Computed values

## freestanding (111)-oriented HfO2 thin film 2 cation layers thick, cut from the ferroelectric orthorhombic Pca2_1 phase, polar axis c, with 1 × (OH⁻ added on the positive face and H⁺ added on the negative face) per 45 Å² cell
r2SCAN+rVV10 results
remark: not checked against measurements; sensitive to the arrangement of H; the k-mesh can miss a band edge
EA (bulk band edge, positive polar face): 2.36 eV
E_vac − E_CBM(bulk) at the negative polar face: 1.59 eV

## freestanding (111)-oriented ZrO2 thin film 5 cation layers thick, cut from the ferroelectric orthorhombic Pca2_1 phase, polar axis c, with 1 × (O replaced by 2 F) on each face per 46 Å² cell
r2SCAN+rVV10 results
remark: not checked against measurements; it may have no barrier to the lower form; only metastable; the k-mesh can miss a band edge
EA (bulk band edge, positive polar face): 3.12 eV
E_vac − E_CBM(bulk) at the negative polar face: 4.38 eV